NiSi (space group Pnma), substitutional iridium on the silicon site (IrSi); PBEsol + defect scattering theory (remark: not checked against measurements); Δρ_0,avg/c in the dilute limit: 26.5 μΩ cm per at.%
hcp Ru(0001) / 7.3 F atoms per nm² / CsCl-type NiAl(110) junction, listed bottom to top, 13:7 surface-cell match, strain ≤ 1.1%, close-packed rows parallel; r2SCAN (remark: an idealized interface; a lower structure may exist); average QTAIM (Bader) charge of the interlayer F atoms: -0.97 e; smallest distance between an fluorine atom and any aluminum atom: 1.77 Å; smallest distance between an fluorine atom and any nickel atom: 2.87 Å; smallest distance between an fluorine atom and any ruthenium atom: 3.16 Å
OH-terminated amorphous HfO₂ (6.7 OH nm⁻²), tetrakis(dimethylamido)titanium adsorbed, in-plane cell area 1.19 nm²; transition-state theory on r2SCAN+rVV10 (remark: not checked against measurements; includes a rearrangement of the surface; one patch of a glass that a learned potential made); Arrhenius E_des for intact molecular desorption at 250 °C: 1.62 eV; log10(ν_des / s⁻¹) for desorption of the intact molecule at 250 °C: 22.5; log10 of the molecular desorption rate constant in s⁻¹ at 150 °C: 3.2; log10 of the molecular desorption rate constant in s⁻¹ at 250 °C: 6.9; log10 of the molecular desorption rate constant in s⁻¹ at 350 °C: 9.4; log10 of the molecular desorption rate constant in s⁻¹ at 450 °C: 11.2
Na interstitial in a-Y₂Si₂O₇, charge +1, Fermi level at the gap centre, ⟨lowest-energy site⟩ averaged over the simulation cells; r2SCAN+rVV10 on r2SCAN geometries (remark: not checked against measurements; a learned potential made the glass; the glass settled further in some cells); E_sol (ref. bulk Na): -2.16 eV; E_sol (ref. free Na atom): -3.29 eV
zincblende GaSb (space group F4̄3m), substitutional tin on the gallium site (SnGa), charge state +1; r2SCAN; Sn self-force constant (same in all directions): 9.2 eV/Å²
xenon–bismuth neutral-atom pair in isolation, lowest state found, referenced to the free atoms; scalar-relativistic LDA (remark: not checked against measurements; lacks spin-orbit coupling, which matters here); interaction potential at an internuclear distance of 1.2 Å: 174.1 eV; interaction potential at an internuclear distance of 1.3 Å: 119.1 eV; interaction potential at an internuclear distance of 1.4 Å: 82.79 eV; interaction potential at an internuclear distance of 1.5 Å: 58.12 eV; interaction potential at an internuclear distance of 1.6 Å: 40.99 eV; interaction potential at an internuclear distance of 1.8 Å: 20.38 eV
Si (space group Fd3̄m), substitutional Sn on the Si site at the 30° Shockley partial dislocation, Burgers vector 1/6⟨112⟩, line along ⟨110⟩, glide plane (111), core structure: glide set, with its core atoms paired along the line, one defect per 15.4 Å of line; r2SCAN (remark: this method missed its lab check); segregation energy to the dislocation with E_F at VBM + 0.14 eV, sign chosen so that positive means attraction: 0.33 eV; segregation energy to the dislocation with E_F at VBM + 0.73 eV, sign chosen so that positive means attraction: 0.33 eV
bare Cu(111), reaction Ta(NMe2)5 → Ta(NMe2)4* + NMe2* (Ta(NMe2)5 = pentakis(dimethylamido)tantalum) at a full inhibitor layer of acetylacetone (enol) (bound by Hacac → C5H7O2* + ½ H2; 2.7 per nm²), 1.48 nm² cell, gas at 10 Pa; transition-state theory on r2SCAN+rVV10 (remark: not checked against measurements; an unconfirmed saddle; the inhibitors move aside, over an unknown barrier; with estimated vibrations); base-10 logarithm of the Arrhenius A factor for reaction from the adsorbed precursor state in s⁻¹ at 250 °C: 14.1; log10(k/s⁻¹) from the adsorbed state at 250 °C: -7.6